Simulation summary

LiAuP₂ (Cc), substitutional Cu on the Au site (Cu_Au), 1 in every 10 substituted by HSE06 → calculated widest gap near the Fermi level 0.710 eV, calculated gap between filled and empty levels 0.710 eV
Ti6PtGe2 (P-62m), neutral Pt-on-Ti antisite (6-fold site), 27-atom cell by HSE12s → density of states within about 0.4 eV of the Fermi level 0.694 states/eV per atom
niobium nitride (I4₁md), (110) slab, slab thickness = 7.1 Å by HSE06 → electron affinity 2.35 eV
RuRhAl12 (Amm2), neutral Rh-on-Ru antisite, 56-atom cell, from the pure elements by PET-MAD-S 1.6 (machine-learned potential) → formation energy -0.12 eV
RbBr₂Cl (Cm) by mTASK → calculated band gap 3.25 eV
Mg3PdGa2Al3 (P-62m), (10-10) surface, 11.9 Å film by rev-vdW-DF2 (remark: doubtful) → work function 4.16 eV
FeAsO4 (C2), neutral Fe vacancy, 24-atom cell by HSE06 → calculated gap between filled and empty levels 2.487 eV, net spin moment of the cell 4 μB, largest spin moment on one atom 4.014 μB
stannite-type Cu₂ZnSiTe₄, substitutional Hg on the Cu site (Hg_Cu), 25% Hg-doped by HSE06 → calculated widest gap near the Fermi level 0.719 eV, calculated gap between filled and empty levels 0.000 eV; vs measured: undoped Cu2ZnSiTe4 (stannite, I-42m): band gap = 1.47 eV (300 K, direct)
La₂Sb₄O₈BrCl (I4/mmm) by SevenNet-0+D3(BJ) (machine-learned potential) → shear modulus (Hill average) 27.55 GPa, Young's modulus (Hill average) 72.57 GPa, highest zone-centre vibration of the computed cell 528.1 cm⁻¹, energy of mixing from LaSb2O4Cl and LaSb2O4Br in the P4/mmm structure 1.563 meV/atom, Poisson's ratio (Hill average) 0.317, longitudinal speed of sound in a polycrystal 4.056 km/s
NaGeP (P6₃mc), neutral P-site vacancy (V_P), 24-atom supercell, referenced to the pure elements by LDA (remark: doubtful: it includes the strain energy of another functional's geometry) → formation energy 1.81 eV
YSc2In3N6 (Pmmm), S substituting for N (next to 4 In and 2 Sc), 1 in 24 by HSE06 → substitution energy 0.69 eV
CsCuCdS₂ (Cmme) by DSH → calculated band gap 4.11 eV